First-principles data

Calculations on rhombohedral rhodium(IV) oxide (RhO₂) (R3̄m, rhombohedral) with rVV10 yield a mean atomic volume of 12 Å3/atom.
With HSE06, we obtain for trigonal C3 Si1 Ti1 V1 (P3m1, trigonal) (at 1.5 GPa) a mean atomic volume of 11 Å3/atom.